4H-SiC (P6_3mc), vanadium-for-carbon substitution, 4H polytype, quasi-cubic C site, neutral charge state with 3 unpaired electrons, V relaxed off-site into an interstitial–vacancy-like pair, directionally averaged by HSE06 (partly with r2SCAN force constants) + T-matrix and Boltzmann transport (remark: the same calculation in r2SCAN missed its lab check; leaves out scattering by the defect's spin or reorientation; from a small supercell, whose images affect the defect strongly) → lattice thermal conductivity at 300 K for a defect concentration of 1 × 10¹⁷ cm⁻³ 469 W/(m K), phonon thermal conductivity at 300 K and a defect density of 1 × 10¹⁸ cm⁻³ 452 W/(m K), k_L (300 K, defect conc. 1e19 cm⁻³) 353 W/(m K), lattice thermal conductivity (LTC) with 1 × 10^20 defects/cm^3 at T = 300 K 183 W/(m K)